Computed values

## rhombohedral Fe$_{6}$Si (space group R$\bar{3}$m, #166), P = 7.5 GPa
r2SCAN meta-GGA results
electronic density of states near the Fermi level (within about 0.2 eV): 0.593 states/eV per atom
spin polarization ratio near the Fermi energy: -35.99 %
largest local spin magnetic moment μ$_{spin}$: 2.510 μ_B

## tetragonal IrNiSi (space group P4/nmm, #129)
TPSS results
electronic density of states near the Fermi level (within about 0.2 eV): 0.787 states/eV per atom

## rhombohedral CaYB$_{2}$S$_{6}$ (space group R$\bar{3}$, #148), P = 2 GPa
r2SCAN+rVV10 results
electronic density of states near the Fermi level (within about 0.2 eV): 0.692 states/eV per atom

## tetragonal Sc$_{2}$FeGa$_{4}$Ge$_{2}$ (space group I4/mmm, #139)
HSE06 hybrid DFT results
electronic density of states near the Fermi level (within about 0.2 eV): 0.305 states/eV per atom

## rhombohedral Rh$_{2}$Cu$_{2}$Zn (space group R$\bar{3}$m, #166)
DFT (PBEsol) results
electronic density of states near the Fermi level (within about 0.2 eV): 0.792 states/eV per atom
G$_{H}$: 83.28 GPa
aggregate Young's modulus Y (VRH): 218.6 GPa
C11: 350.9 GPa
C12: 135.2 GPa
C13: 112.7 GPa

## FrHgCu2S2 (space group C2/m)
r2SCAN meta-GGA results
electronic density of states near the Fermi level (within about 0.2 eV): 0.548 states/eV per atom

## tetragonal TiMo$_{2}$Cu (space group P4mm, #99)
DFT-LDA results
electronic density of states near the Fermi level (within about 0.2 eV): 0.916 states/eV per atom
avg. Fermi velocity v$_{F}$: 2.503 10⁵ m/s

## Rh4AgCu (space group Amm2), on the lattice of Co4AgCu
r2SCAN meta-GGA results
electronic density of states near the Fermi level (within about 0.2 eV): 1.360 states/eV per atom
G$_{H}$: 111.1 GPa
aggregate Young's modulus Y (VRH): 307.2 GPa
Poisson's ratio (Voigt–Reuss–Hill average): 0.383
polycrystalline longitudinal sound velocity: 6.624 km s⁻¹
polycrystalline transverse sound velocity: 2.886 km s⁻¹

## tetragonal ordered Hf$_{0.5}$Zr$_{0.5}$Si (space group P4/mmm, #123), +1% strain applied along the [100] axis
WC results
electronic density of states near the Fermi level (within about 0.2 eV): 0.253 states/eV per atom
avg. Fermi velocity v$_{F}$: 3.806 10⁵ m/s

## tetragonal Co$_{4}$Pd (space group I4/mmm, #139), +0.75% (100) biaxial strain
DFT (PBEsol) results
electronic density of states near the Fermi level (within about 0.2 eV): 1.093 states/eV per atom
spin polarization ratio near the Fermi energy: -71.14 %
largest local spin magnetic moment μ$_{spin}$: 1.822 μ_B
strain energy: 1.773 meV atom⁻¹
avg. in-plane stress (+ = tension): 3.100 GPa

## Co3Pd2Ge3 (space group P3m1), on the lattice of Co3Pd2Ni3
r2SCAN meta-GGA results
electronic density of states near the Fermi level (within about 0.2 eV): 0.476 states/eV per atom
spin polarization ratio near the Fermi energy: -23.57 %
largest local spin magnetic moment μ$_{spin}$: 1.578 μ_B

## tetragonal PtCo$_{3}$Al$_{4}$ (space group P4/mmm, #123)
WC results
electronic density of states near the Fermi level (within about 0.2 eV): 0.338 states/eV per atom

## Ti2GaC MAX phase (space group P63/mmc), +2.4% uniaxial strain along [0001], other dimensions held
DFT (PBEsol) results
electronic density of states near the Fermi level (within about 0.2 eV): 0.336 states/eV per atom
strain energy: 6.339 meV atom⁻¹
uniaxial stress (+ tensile, − compressive): 6.405 GPa

## ε-Ag3Sn (space group Pmmn), -1% biaxial strain in the (100) plane
HSE06 hybrid DFT results
electronic density of states near the Fermi level (within about 0.2 eV): 0.213 states/eV per atom
strain energy: 1.784 meV atom⁻¹
avg. in-plane stress (+ = tension): -1.487 GPa

## tetragonal Mo$_{2}$Ni (space group I4/mcm, #140), +1.6% (001) biaxial strain
DFT (PBEsol) results
electronic density of states near the Fermi level (within about 0.2 eV): 1.073 states/eV per atom
strain energy: 8.885 meV atom⁻¹
avg. in-plane stress (+ = tension): 6.557 GPa

## tetragonal Ti$_{2}$MoGa$_{2}$ (space group P4/mbm, #127)
vdW-DF3-opt1 results
electronic density of states near the Fermi level (within about 0.2 eV): 0.660 states/eV per atom

## Au3Cu7 (space group C2/m), -1.2% uniaxial strain along [100]
DFT (PBEsol) results
electronic density of states near the Fermi level (within about 0.2 eV): 0.282 states/eV per atom
strain energy: 0.821 meV atom⁻¹
uniaxial stress (+ tensile, − compressive): -1.782 GPa

## Pd7PbSb2 (space group Fmmm)
DFT (PBEsol) results
remark: doubtful: it relaxed to a cell whose proportions differ from the given one's by over 8%
electronic density of states near the Fermi level (within about 0.2 eV): 0.283 states/eV per atom

## cubic Pd$_{7}$Cd (space group Fm$\bar{3}$m, #225), -1.2% (110) biaxial strain
HSE06 hybrid DFT results
electronic density of states near the Fermi level (within about 0.2 eV): 1.071 states/eV per atom
strain energy: 2.915 meV atom⁻¹
avg. in-plane stress (+ = tension): -2.544 GPa

## AuNi2InSn4 (space group P-3m1), -0.5% biaxial strain in the (11-20) plane
optB88-vdW results
electronic density of states near the Fermi level (within about 0.2 eV): 0.420 states/eV per atom

## AlGa3N2As2 (space group R3m)
DFT-LDA results
electronic density of states near the Fermi level (within about 0.2 eV): 0.130 states/eV per atom

## tetragonal Zr$_{4}$HfC$_{4}$ (space group I4/m, #87)
r2SCAN+SOC results
electronic density of states near the Fermi level (within about 0.2 eV): 0.249 states/eV per atom

## orthorhombic Cu$_{2}$InSn (space group Amm2, #38)
MS1 results
electronic density of states near the Fermi level (within about 0.2 eV): 0.296 states/eV per atom
avg. Fermi velocity v$_{F}$: 11.94 10⁵ m/s

## orthorhombic SrMg$_{2}$Hg$_{6}$ (space group Immm, #71), +3.6% (001) biaxial strain
vdW-DF3-opt2 results
electronic density of states near the Fermi level (within about 0.2 eV): 0.359 states/eV per atom